| Crystal | Space group | Method | Result |
|---|---|---|---|
| Cl11 K1 Ta2 | P-1, no. 2 | r2SCAN+rVV10 | Ta–Cl nearest-neighbor distance 2.26 Å; K–Cl nearest-neighbor distance 3.16 Å |
| Eu1 Ge1 Pd1 | P2_1/c, no. 14 | DFT-HSE06 | computed bandgap energy 0.0 eV |